{"formula": "orthorhombic Mg2ZnTe3", "sg": "Cmc2_1", "xc": "r²SCAN", "B_0 [GPa]": 41}
{"formula": "LN-type ZnSnO3", "xc": "r²SCAN", "B_0 [GPa]": 195}
{"formula": "YTeSe", "sg": "C2/m", "xc": "r2SCAN+rVV10", "B_0 [GPa]": 43}
{"formula": "Ta2GaC MAX phase", "sg": "P63/mmc", "xc": "r²SCAN", "B_0 [GPa]": 211}
{"formula": "cubic Ca3ZnO", "sg": "Pm-3m", "xc": "r2SCAN+rVV10", "B_0 [GPa]": 53}
{"formula": "tetragonal TaNi5Cu2", "sg": "I4/mmm", "xc": "r²SCAN", "B_0 [GPa]": 213}
{"formula": "tetragonal Ti4NbN4", "sg": "I4/m", "xc": "GGA-PBEsol", "B_0 [GPa]": 266}
{"formula": "trigonal RbInMo2O8", "sg": "P-3m1", "xc": "r²SCAN", "B_0 [GPa]": 32}